DFT results

1. Pb2IrRhN2 in Pmmm, no. 47: PBEsol+DMFT largest lasting moment of a d shell in the paramagnet 0.064 μB, largest instantaneous moment of a d shell 1.224 μB, mass enhancement of the quasiparticles 1.035
2. Co4In3Ge in Pmmm, no. 47: PBEsol+DMFT largest lasting moment of a d shell in the paramagnet 0.473 μB, largest instantaneous moment of a d shell 1.416 μB, mass enhancement of the quasiparticles 1.772